- sapphire (aluminum(III) oxide), La–La defect pair (La_Al–La_Al), defect charge of 0: DFT (r2SCAN) (remark: such values missed their lab check, which had only other elements) Al 2p EB(defective) − EB(pristine) in the initial-state picture for an atom 5.1 Å from the defect centre 0.28 eV